Calculated properties

- adsorbed SiH$_3$SiH$_2$ on Me-amd-precovered (3.2 nm⁻²) Co/Si-terminated CoSi(100), 1.56 nm² cell, Me-amd: N,N'-dimethylacetamidinate: rev-vdW-DF2 (remark: the layer has a lower arrangement that the search missed) shortest bond from adsorbate Si to surface Co 2.25 Å, shortest bond from adsorbate Si to surface Si 2.70 Å, shortest bond from adsorbate H to surface Co 1.54 Å, longest Si-H bond length within the adsorbate 1.80 Å, Si-Si bond length within the adsorbate 2.37 Å
- C_O point defect close to the interface of amorphous Al$_2$O$_3$ on amorphous InGaZnO$_4$, a-InGaZnO$_4$ side of interface 1, d = 2.8 Å: HISS (remark: one site in one model; one charge is only metastable; the glass itself may hold the carrier; includes a wider rearrangement of the stack; an unsure charge correction; the same calculation in HSE06 missed its lab check) transition level above valence band of amorphous InGaZnO4 (+6/+4) 3.57 eV
- bond-breaking step Ru(CH$_2$CHCHCH$_2$)(CO)$_3$* → Ru(CH$_2$CHCHCH)(CO)$_3$* + hydrogen adatom on ruthenium (0001) with a preadsorbed CH$_2$CHCHCH$_2$ density of 1.9 nm⁻², slab area 1.59 × 10⁻¹⁴ cm² per cell: harmonic transition-state theory on rev-vdW-DF2 (remark: this method missed its lab check on clean surfaces' barriers; a ligand is bound by another atom than usual; may be too fast, as any rise to the separated fragments isn't counted) log10 of the forward rate constant in s⁻¹ (200 °C) 11.2, log10 of the forward rate constant in s⁻¹ (300 °C) 11.5, log10 of the forward rate constant in s⁻¹ (400 °C) 11.8
- single gas-phase pair of neutral Re and Tl atoms, for the lowest state found, signed by the polarity of the thallium end: scalar-relativistic r2SCAN dipole moment (1 Å apart) -1.17 D, dipole moment (1.1 Å apart) -1.77 D, dipole moment (1.2 Å apart) -2.22 D, dipole moment (1.3 Å apart) -2.03 D, dipole moment (1.4 Å apart) -2.65 D, dipole moment (1.5 Å apart) -2.13 D
- the reaction Zr(CH3O)(MeCp)2(CH3)* → Zr(CH3O)(MeCp)2(CH2)* + H* on Si-terminated ZrSi2(021) (axes c < a < b): harmonic transition-state theory on r2SCAN+rVV10//rev-vdW-DF2 (remark: the same calculation in rev-vdW-DF2 missed its lab check on barriers) log10 of the forward rate constant in s⁻¹ (200 °C) 5.4, log10 of the forward rate constant in s⁻¹ (300 °C) 6.8, log10 of the forward rate constant in s⁻¹ (400 °C) 7.7, log10 of the backward rate constant in s⁻¹ (300 °C, per site at unit coverages) -1.5, log10 of the reaction probability per collision from the gas (300 °C) 0.0
- extra lanthanum atom in porous organosilicate glass (SiCOH) with a 2:3 methyl-to-Si ratio, E$_F$ halfway between the valence and conduction band edges: HSE06 on r2SCAN geometries (remark: not checked against measurements; the glass is a bond-switching model; a higher charge may be more stable) most stable charge state 1 e
- reconstructed a-SiO$_2$ surface with OH, further modified with 5.5 HF per nm², recoil ejection of SiF3 from the surface, single 23.74 eV recoil event, entire SiF$_3$ fragment knocked perpendicularly away from the surface, initially held by 2 Si–O bonds with its Si atom 1.77 Å lower than the highest atom, lateral cell area 1.45 nm², 0 K: r2SCAN molecular dynamics (remark: a learned potential made the glass) gain in potential energy (at 69.27 fs) 12.67 eV, gain in potential energy (at 84.94 fs) 13.06 eV, gain in potential energy (at 101.28 fs) 13.64 eV, gain in potential energy (at 117.78 fs) 14.02 eV
- silicon-doped 2H-MoS$_2$ (P63/mmc) at a doping level of 7.7×10²⁰ atoms/cm³ (2.08% S-site substitution), layered bulk, neutral dopants in a periodic supercell, undoped r2SCAN+rVV10 lattice parameters, without SOC: LAK on r2SCAN+rVV10 geometries (remark: not checked against measurements) shift of the conduction band edge on doping (aligned at the host's cores) 0.015 eV, spectral weight kept by the conduction band edge 95 %, share of the conduction band edge on Si 0.1 %